Calculated properties

We ran LDA on In3GaSb4 (Amm2, orthorhombic) and found that its enthalpy of formation is -0.03 eV/atom.
When In2PAs (Pmc21, orthorhombic) is calculated with MACE-MPA-0+D3(BJ) (machine-learned potential), the enthalpy of formation is -0.19 eV/atom.